WPt5 (P-62m) was studied in r2SCAN, where its average interband ε₂ between 800 and 2500 nm equals 60. La3Mg2Pd3In (Amm2) was studied in r2SCAN, where its optical absorption per unit volume of a small spherical particle in water between 400 and 700 nm equals 23 μm²/μm³ and its optical absorption per unit volume of a small spherical particle in water between 700 and 1350 nm equals 6.0 μm²/μm³. Within r2SCAN, YNiCu3 (Cmcm, No. 63) is found to have a density of electronic states at ε_F of 0.56 per eV per atom. Within r2SCAN + spin-orbit coupling, Ba6N3IBr2 (P-3m1, No. 164) is found to have a valence-band spin splitting of 0.00 meV, a k-linear spin-splitting coefficient of the valence band of 0.00 eV Å, a spin splitting Δ_CB of 0.00 meV and a conduction-band spin-splitting constant α of 0.00 eV Å.